| Crystal | Space group | Case | Method | Highest spin magnetic moment among all atomic sites [μ_B] |
|---|---|---|---|---|
| barium ruthenium platinum oxide BaRuPtO6 | P312 | (11-20) slab, 5.3 Å film | DFT-r2SCAN | 0.823 |